| formula | space group | case | method | remark | result | measured |
|---|---|---|---|---|---|---|
| Ag<sub>2</sub>ZnGa<sub>2</sub>S<sub>5</sub> | Cm | - | r2SCANh | - | calculated minimum direct band gap 1.632 eV | - |
| SnTeS4 | P-1 | +0.5% biaxial strain in the (100) plane | rev-vdW-DF2 | - | conduction-band effective mass 0.56 mₑ | - |
| Ruddlesden–Popper Sr<sub>3</sub>V<sub>2</sub>O<sub>7</sub> | - | at 4.5 gigapascals | HSE06 | - | calculated band gap 0.00 eV | - |
| ordered PbTe<sub>0.5</sub>Se<sub>0.5</sub> | P4mm | - | vdW-DF-cx | doubtful: it includes the strain energy of another functional's geometry | ΔE<sub>f</sub> -0.35 eV atom⁻¹ | - |
| USn | R-3m | - | PBEsol+SOC | - | density of states within about 0.2 eV of the Fermi energy 2.376 states/eV per atom; largest single-site spin moment (m<sub>max</sub>) 1.613 μ_B; maximum absolute site-resolved orbital moment m<sub>orb</sub> 0.799 μ_B | - |
| LuF<sub>3</sub> | Pm-3m | +2.4% axial strain in the [001] direction | WC | - | volume per atom 19.8 Å³ per atom | - |
| SnTe<sub>2</sub> | P6<sub>3</sub>mc | -3% axial strain in the [0001] direction | rev-vdW-DF2 | doubtful: it relaxed to a cell whose proportions differ from the given one's by over 8% | density of states within about 0.2 eV of the Fermi energy 0.590 states/eV per atom; total energy per atom referenced to zero strain 3.924 meV per atom; σ<sub>uniaxial</sub> (tensile > 0) -1.387 GPa | - |
| Ir<sub>7</sub>Co | Fm-3m | - | HSE03 | - | volume per atom 13.9 Å³ per atom | - |
| Co<sub>4</sub>Ga | I4/m | -2.4% biaxial strain parallel to (001) | r2SCAN | doubtful | orbital part of the moment on the most strongly magnetic element 0.065 μ_B; total energy per atom referenced to zero strain 8.688 meV per atom; average in-plane stress (σ<sub>xx</sub> + σ<sub>yy</sub>)/2 (tensile > 0) -5.662 GPa | - |
| Ta<sub>2</sub>Pb | I4/mmm | - | AM05 | - | ΔE<sub>f</sub> 0.32 eV atom⁻¹ | - |
| SnGeSi<sub>7</sub>C<sub>3</sub> | Cm | -3% biaxial strain parallel to (001) | r2SCAN | - | lattice parameter along the a axis 13.08 angstrom; b lattice parameter 3.337 angstrom; c lattice constant 8.551 angstrom; theoretical density 3.884 g/cc; average distance from each atom to its closest neighbor 2.023 angstrom; minimum distance from C to its nearest neighbors 1.849 angstrom | - |
| NpAs<sub>2</sub> | P4/nmm | - | LDA | - | density of states within about 0.2 eV of the Fermi energy 2.415 states/eV per atom; spin polarisation of the electronic states near the Fermi level 85.28 %; largest single-site spin moment (m<sub>max</sub>) 2.738 μ_B | ordered moment = 1.45 μB (ZrSiS type, for Np) |
| LiPtSn | F-43m | - | SCAN+rVV10 | - | volume per atom 18.8 Å³ per atom | - |
| Ti<sub>5</sub>CuAl<sub>4</sub> | P4/mmm | - | LDA | doubtful: it includes the strain energy of another functional's geometry | ΔE<sub>f</sub> -0.35 eV atom⁻¹ | - |
| FrCrS<sub>2</sub> | R-3m | ↑↑↓↓ spin order | HSE06 | - | calculated band gap 2.19 eV | - |
| RbKMnF6 | F-43m | spins up-up-down-down | Hartree-Fock | doubtful: the k-mesh, or the interpolation on it, may be too coarse | energy relative to the ferromagnetically initialized state -0.290 meV per Mn atom | - |
| Co4IrAl5 | P4/mmm | - | r2SCAN | doubtful: the cells may be in different spin or electronic states, so their differences needn't come from the stated change | density of states within about 0.2 eV of the Fermi energy 0.278 states/eV per atom | - |
| Ag<sub>3</sub>Co<sub>3</sub>Al | R3m | - | SevenNet-l3i5 (machine-learned potential) | - | isotropic shear modulus μ (Hill approximation) 30.94 GPa; VRH Young's modulus 85.39 GPa; elastic stiffness constant C<sub>11</sub> 188.2 GPa; elastic stiffness constant C<sub>12</sub> 107.6 GPa; elastic stiffness constant C<sub>13</sub> 71.64 GPa; elastic stiffness constant C<sub>33</sub> 192.2 GPa | - |
| MoSeTe | P3m1 | fixed MnSeTe cell | TASK | - | density of states within about 0.2 eV of the Fermi energy 0.419 states/eV per atom; ⟨v<sub>F</sub>⟩ 1.996 10⁵ m/s | - |
| NaAuTe2 | C2/m | +1% biaxial strain in the (001) plane | HSE06 | - | calculated band gap 0.00 eV | - |
| TlNaZn<sub>3</sub>O<sub>4</sub> | Cm | - | r2SCAN | doubtful | m<sub>h</sub>* (harmonic average over directions) 1.594 mₑ | - |
| FePt<sub>3</sub>Ni<sub>2</sub> | P1 | Cm-ordered | PBEsol | - | density of states within about 0.4 eV of the Fermi energy 1.073 states/eV per atom; spin polarisation of the electronic states near the Fermi level -37.80 %; largest single-site spin moment (m<sub>max</sub>) 3.022 μ_B; relative energy E<sub>rel</sub> (reference: C2/m ordering) -6.596 meV per atom | - |
| VOF<sub>2</sub> | C2/c | - | AM05 | - | density of states within about 0.4 eV of the Fermi energy 0.431 states/eV per atom; spin polarisation of the electronic states near the Fermi level 91.89 %; largest single-site spin moment (m<sub>max</sub>) 1.024 μ_B | - |
| NaBrF2 | R-3m | at 10 GPa | PBEsol | - | volume per atom 14.6 Å³ per atom | - |